With r2SCAN, we obtain for SrCaPd2Ga4 [Amm2] a Ca NQCC (absolute value) of 2.61 MHz and a highest pure quadrupole resonance frequency of calcium of 0.506 MHz.

With r2SCAN, we obtain for ScZr2Co [Pnma] a Zr NQCC (absolute value) of 21.0 MHz, a highest pure quadrupole resonance frequency of zirconium of 5.63 MHz, an electric field gradient Vzz at Co of 7.49 ×10²¹ V/m², an asymmetry parameter of the electric field gradient at Co of 0.21, a Co NQCC (absolute value) of 76.1 MHz and a highest pure quadrupole resonance frequency of cobalt of 16.2 MHz.

Calculations on Na2Cu2Si4O11 [P-1] with r²SCAN+U yield a Cu NQCC (absolute value) of 81.0 MHz and a highest pure quadrupole resonance frequency of copper of 40.9 MHz.

With r2SCAN, we obtain for tetragonal BiPt₅Zn [P4/mmm] a Bi NQCC (absolute value) of 152 MHz and a highest pure quadrupole resonance frequency of bismuth of 25.4 MHz.

Calculations on orthorhombic InRhRuSc [Pmmm] with r2SCAN yield an In NQCC (absolute value) of 111 MHz and a highest pure quadrupole resonance frequency of indium of 17.5 MHz.

Calculations on Pt5Zn2Al [Pbam] with r2SCAN yield an Al NQCC (absolute value) of 7.04 MHz and a highest pure quadrupole resonance frequency of aluminum of 2.04 MHz.

With r2SCAN, we obtain for tetragonal Cu₃La₂PdZn₄ [P4̄m2] a Pd NQCC (absolute value) of 135 MHz and a highest pure quadrupole resonance frequency of palladium of 40.4 MHz.

Calculations on V3SBr6Cl [Cm] with r²SCAN+U+rVV10 yield a Cl NQCC (absolute value) of 5.88 MHz and a highest pure quadrupole resonance frequency of chlorine of 2.97 MHz.